First-principles data

rev-vdW-DF2 gives the reaction SiCl* + H* → HCl* + Si* on Si-terminated tetragonal MoSi2(112) precovered with 14.5 O per nm² (1.24 nm² cell) (remark: this method missed its lab check on clean surfaces' barriers; the surface itself rearranges; the layer rearranges into a higher form than its reference, and a lower one may exist; the layer has a lower arrangement that the search missed; the barrier may be too high, as the path starts above the reactants' lowest state; may include a further rebuilding of the surface) an ETS − E(separately adsorbed products) of 1.96 eV.
r2SCAN predicts that substitutional O on the P site at the Ga core of the Lomer edge dislocation in gallium phosphide (GaP) [F-43m] (Burgers vector 1/2⟨110⟩, line along ⟨110⟩, glide plane (001), core structure: 5/7 ring, one defect per 15.4 Å of line) (remark: not checked against measurements; the crystal between the cell's cores is strongly sheared) has a charge transition level ε(+1/0) in the bulk, relative to the VBM of 1.05 eV and a charge transition level ε(0/-1) in the bulk, relative to the VBM of 1.20 eV.
r²SCAN+rVV10 gives the etch step *Al + *OH + HCl(g) + H2O(g) → *Al-Cl + H2O(g) + H2O(g) (HCl turning OH into H2O, with H2O as the proton's relay) on hydroxylated α-Al2O3(1-102) (4.1 nm⁻² terminal OH, 4.1 nm⁻² bridging OH) (1.22 nm² cell) (remark: not checked against measurements) a simultaneous adsorption energy of both reactant molecules (below zero when bound) of -2.57 eV and a net energy change from separated reactants to separated products at the best site located of -0.34 eV.
r²SCAN+rVV10 on rescaled rev-vdW-DF2 geometries predicts that out-diffusion of O toward the ferromagnetic Ni(111) surface (the most weakly bound atom of an adsorbed layer of 4.2 O atoms/nm² (2 per cell), with the others left on the surface, from its most stable site 2.15 to 4.3 Å deep to that up to 2.15 Å deep) (remark: not checked against measurements; not the effective barrier, as the route passes a lower minimum that would trap the atom) has an ETS − EIS without zero-point energy of 1.03 eV.
RPBE on rescaled r²SCAN geometries predicts that O at a vacancy trap on the C sublattice of niobium monocarbide (NbC) [Fm-3m] (O next to 6 Nb) (remark: not checked against measurements) has an interstitial O–vacancy binding energy without zero-point correction (positive = attractive) of 4.17 eV and a zero-point-corrected vacancy binding energy E_bind of interstitial O (ZPE from r2SCAN, positive when binding is favorable) of 4.17 eV.
r2SCAN gives the In_Ga-N_i complex in wurtzite gallium nitride [P63mc] (net spin 2 μB at charge +1 and 1 μB at charge 0, in a metastable form at charge 0) (remark: the pair isn't bound at some charges; such values missed their lab check) an E(q = +1, Req of q = 0) − E(q = +1, Req of q = +1) of 1.09 eV, a Huang–Rhys factor S for relaxation in charge state +1 from the geometry of charge state 0 of 31, a ħΩ (charge +1, +1/0 configuration coordinate) of 32 meV, an E(q = 0, Req of q = +1) − E(q = 0, Req of q = 0) of 0.82 eV, a Huang–Rhys factor S for relaxation in charge state 0 from the geometry of charge state +1 of 19 and a ħΩ (charge 0, +1/0 configuration coordinate) of 39 meV.
ωB97M-V//ωB97X-D3(BJ) gives the reactant complex of the gas-phase abstraction Rh(Me-amd)(CO)2 + O → Rh(CH3NC(CH2)NCH3)(CO)2 + OH (triplet; Me-amd: N,N'-dimethylacetamidinate) (remark: not checked against measurements) an enthalpy relative to the separated reactants at 298 K of -100.1 kJ mol⁻¹.
r²SCAN on HSE06 geometries gives the N_O-Si_La complex in hexagonal lanthana [P-3m1] (charge +1, spin 1/2, on the O site with 6 La at a mean 2.73 Å, about Cs symmetry, nucleus: O with 4 La at 2.35 to 2.49 Å, 4.73 Å from the atom with the most spin) (remark: this charge is never the stable one) a ¹⁷O CQ of -0.66 MHz and a Voronoi spin population of the atom of 0.023 electrons.
HSE06-D3(BJ)//r²SCAN+rVV10 predicts that the etch step (*O)SiF3 + ClF3(g) → *OClF2 + SiF4(g) (ClF3 breaking the last Si-O back bond; once the site has reacted with 1 HF) on α-quartz SiO2(0001) surface with 9.7 F atoms/nm² (1.44 nm² cell) (remark: not checked against measurements) has an E_ads = E(surface + reactant) − E(surface) − E(reactant) of -0.19 eV, a reaction energy from separated reactants to separated products of 0.07 eV, a net energy change from separated reactants to separated products at the best site located of -0.12 eV and a final-state energy relative to the separated reactants (products still adsorbed) of -0.11 eV.
HSE06 on r²SCAN+rVV10 geometries predicts that an unsupported (010) nanosheet comprising 6 cationic layers of orthorhombic Pbcn-ZrO2 (indexed on a 5.0 × 5.6 × 5.2 Å cell, with 1 H2O taken up on each face per 26 Å² cell) (remark: not checked against measurements) has a bulk energy of the parent phase with respect to monoclinic P21/c bulk of 112.1 meV per cation.
r2SCAN predicts that interstitial H in amorphous In2O3 (in cells of 150 atoms) (charge +1, as a hydroxyl whose O is bonded to In at 2.11 Å, In at 2.26 Å, In at 2.36 Å, with the next O 1.73 Å from H) (remark: a learned potential made the glass; this method's wavenumbers just missed their lab check) has a harmonic ν(O-H) of 3082 1/cm, a d(O–H) of 0.998 angstrom and a net atomic charge of H from Bader analysis of 0.62 e.
PBE0-D3(BJ)//ωB97X-D3(BJ) gives the pre-reactive complex in the gas-phase reaction of Ga(CH3)3 with CH3CH(CH3)OH forming Ga(CH3CH(CH3)O)(CH3)2 and CH4 (singlet) (remark: not checked against measurements) an enthalpy relative to the separated reactants at 298 K of -52.2 kJ mol⁻¹.